Calculations on the reaction ZrH4* → Zr vacancy + ZrH4(g) at a top Zr atom (originally bonded to 6 F) on amorphous ZrF4 (1.39 nm² cell) with RPBE//r2SCAN+rVV10 (remark: not checked against measurements; one site of one small amorphous model) yield an energy to desorb the etch product of 2.94 eV.

With HSE06-D3(BJ)//r2SCAN+rVV10, we obtain for the reaction Al(acnac)3* → Al(acnac)3(g) (acnac = 4-iminopent-2-en-2-olate) at the added Al atom (originally bonded to 5 F) on α-AlF3(01-12) with one added AlF3 unit (1.92 nm² cell) (remark: not checked against measurements; a state may be metastable; crowded by its periodic images) an energy to desorb the etch product of 4.17 eV.